Computed values

third transition state in the aqueous cleavage of the Ge-Si bond of Ge(SiH3)(OH)2-SiH3 (a cluster model of SiGe) by F⁻, 3 further explicit waters, etchant at 1 mol/L, associative path; at this point: H transfer by ωB97M-V/SMD//B3LYP-D4 → IAO partial charge of the central Ge 1.32 e, q_IAO(leaving Si) -0.04 e